DFT results

Formula	Space group	Theory	E_form [eV atom⁻¹]
In3Sb5O12	I-43m	r2SCAN meta-GGA	-1.6
CsAmPS4	P21/m	r2SCAN+rVV10	-1.3
LiHI3	P-1	r2SCAN+rVV10	-0.5
YBiI6	C2	r2SCAN+rVV10	-1.1
Ti3V3Sb2	Pmm2	r2SCAN meta-GGA	-0.3
Ba2Cd(HPO4)2(H2PO4)2	P21/c	r2SCAN meta-GGA	-2.2
C13H12N4O2S2	P-1	r2SCAN+rVV10	0.0
In2ZrS3	P21/m	r2SCAN+rVV10	-1.1